CrWCN(11-20) slab (P3m1, trigonal), 8.4 Å thick layer | MACE-MPA-0 (machine-learned potential) | surface energy: 2.63 J/m2
Mg2Pd5Au5 (C2/m, monoclinic), neutral missing palladium atom (v_Pd) (next to 8 Au, 2 Mg and 2 Pd), vs. pure elements, 36 atoms/cell | MACE-MPA-0 (machine-learned potential) | formation energy: 0.97 eV
Tl2Hg3Se4 (C2/c, monoclinic), thallium-site indium (In_Tl), 1 of 8 replaced | HSE06 hybrid DFT (remark: doubtful: it includes the strain energy of another functional's geometry) | substitution energy: 0.26 eV
Nb2W8Mo(001) slab (C2/m, monoclinic), 6.8 Å thick layer | HSE06 hybrid DFT | calculated band gap: 0.00 eV
V8Ga2C3N3 (P-3m1, trigonal), gallium-site iron (Fe_Ga), x_Fe = 25% | r2SCAN meta-GGA (remark: doubtful) | density of states within about 0.4 eV of the Fermi level: 0.626 states/eV per atom | spin polarisation near the Fermi level: 8.84 % | net spin moment of the cell: 3.154 μB | largest spin moment on one atom: 2.938 μB
tetragonal MnRh2Sb(100) slab, 4.1 Å thick layer | r2SCAN+rVV10 | density of states within about 0.2 eV of the Fermi level: 0.583 states/eV per atom | spin polarisation near the Fermi level: 11.24 % | largest spin moment on one atom: 4.362 μB
TiAuAl (P-6m2, hexagonal) | EAM (force field) (remark: doubtful: it relaxed to a cell whose proportions differ from the given one's by over 8%; without LO-TO splitting) | highest zone-center phonon frequency: 243 cm-1
CrPt6Au (P4/mmm, tetragonal), gold-site gallium (Ga_Au), 1 of 4 replaced | r2SCAN+rVV10 | density of states within about 0.4 eV of the Fermi level: 0.982 states/eV per atom | spin polarisation near the Fermi level: 28.65 % | largest spin moment on one atom: 2.942 μB
Cd2SiGeP2As2 (P1, triclinic) | LAK (remark: doubtful: it includes the strain energy of another functional's geometry) | energy of mixing from CdSiPAs and CdGePAs in the Cc structure: -0.265 meV/atom
YScAu2Ge2 (P3m1), Ni substituting for Au (7-fold site), 1 in 8 | GGA-PBEsol | substitution energy: -0.21 eV
La5CuBi3 (P6_3/mcm, hexagonal), copper-site cobalt (Co_Cu), 1 of 4 replaced | GGA-PBEsol (remark: doubtful) | substitution energy: 0.21 eV
L21 MnRh2Al(110) slab, 6.3 Å thick layer | HISS | work function: 4.62 eV
AgBiF4 (I4_1md, tetragonal) | PET-MAD-S 1.6 (machine-learned potential) | lowest optical phonon at the zone centre (negative if imaginary): -59.87 cm⁻¹
RuInO4(001) slab (P2/c, monoclinic), 7.8 Å thick layer | HSEsol (remark: not the ground state) | electron affinity: 5.03 eV
Sr2Bi2O5 (P2_1/c, monoclinic), neutral missing bismuth atom (v_Bi), vs. pure elements, 36 atoms/cell | GGA-PBEsol | formation energy: 5.31 eV
Fe4Pt4Ni(100) slab (I4/mmm, tetragonal), 16.1 Å thick layer | BEEF-vdW | density of states within about 0.2 eV of the Fermi level: 1.014 states/eV per atom | spin polarisation near the Fermi level: -60.43 % | largest spin moment on one atom: 2.923 μB